## C₂₀H₈S₂ [P2₁/c, monoclinic]
r²SCAN+D3(BJ) results
lowest q = 0 optical phonon frequency ν_opt (minus sign if imaginary): 32.30 cm⁻¹

## LiSeAsS [Cm, monoclinic], (100) biaxial strain, ε = +0.5%
DFT-HSE06 results
a: 5.410 Å
b-axis lattice constant: 5.333 Å
c lattice constant: 5.706 Å
volumetric mass density: 3.900 g cm⁻³
average nearest-neighbor distance: 2.365 Å
minimum first-shell coordination distance d_min of S: 2.177 Å

## HgCdTe₂ (mercury cadmium telluride) [R3m, rhombohedral]
DFT-PBEsol results
atomic volume: 34.4 Å3/atom

## Sn₃Si₂GeN₈ [Cm, monoclinic], P = 10 GPa
DFT-r2SCAN results
lowest q = 0 optical phonon frequency ν_opt (minus sign if imaginary): 109.4 cm⁻¹
average high-frequency dielectric constant: 6.078
direction-averaged n(0): 2.465

## Ga2F3 [C2/m]
DFT-HSE06 results
calculated energy band gap: 2.90 eV

## In3AlNP3 [Amm2], on the lattice of Ga3AlNP3
GFN1-xTB (tight binding) results
remark: doubtful: this method may have relaxed the cell to another structure than the given one
Hill shear modulus: 16.93 GPa
Young's modulus E in the Hill approximation: 46.94 GPa

## InSeF [C2/m, monoclinic]
DFT-PBEsol results
remark: doubtful: it includes the strain energy of another functional's geometry
formation enthalpy: -1.36 eV/atom

## C7H8S [P21]
HSE06+D3(BJ) results
calculated smallest direct gap: 4.672 eV
hole effective mass (harmonic mean over directions): 5.746 m0

## Ti₂N₂Se [P6₃/mmc, hexagonal]
SevenNet-l3i5 (machine-learned potential) results
Hill shear modulus: 35.09 GPa
Young's modulus E in the Hill approximation: 97.72 GPa
elastic tensor component C11: 218.1 GPa
elastic tensor component C12: 165.6 GPa
elastic tensor component C13: 100.3 GPa
elastic tensor component C33: 208.9 GPa

## BaRuN₃ (barium ruthenium nitride) [Pmc2₁, orthorhombic]
TPSS results
density of states within about 0.2 eV of the Fermi energy: 0.243 states/eV per atom

## Ba₂MnIn₂O₆ (barium manganese indium oxide) [R3̄m, rhombohedral]
SevenNet-l3i5 (machine-learned potential) results
lowest q = 0 optical phonon frequency ν_opt (minus sign if imaginary): -153.3 cm⁻¹

## C6H9N3S2 [P21], +2.4% biaxial strain in the (001) plane
r²SCAN+D3(BJ)-ATM results
calculated energy band gap: 2.29 eV